[SevenNet-l3i5 (machine-learned potential)] rhombohedral Sc2YS [R-3m]: isotropic shear modulus μ (Hill approximation) = 21.31 GPa, polycrystalline Young's modulus (Hill) = 56.64 GPa, C11 = 84.78 GPa, C12 = 32.72 GPa, C13 = 42.17 GPa, C33 = 96.64 GPa
[SevenNet-0 (machine-learned potential)] monoclinic CaSF [C2/m]: isotropic shear modulus μ (Hill approximation) = 13.84 GPa, polycrystalline Young's modulus (Hill) = 37.60 GPa, polycrystalline Poisson's ratio ν (Hill average) = 0.358, longitudinal wave speed cL in a polycrystal = 4.919 km s⁻¹, transverse sound velocity vt of the polycrystalline aggregate = 2.312 km s⁻¹, Debye temperature from elastic constants = 288.0 K